First-principles data

With TPSS, we obtain for δ-H4NBr(110) (film thickness 11.2 Å) a calculated band gap of 4.05 eV. Measurements on bulk CdSnO3 (ilmenite, R-3) find a band gap of 3.07 eV. Calculations on ilmenite CdSnO3(0001) (film thickness 5.0 Å) with PBE+D3 yield a calculated band gap of 2.10 eV.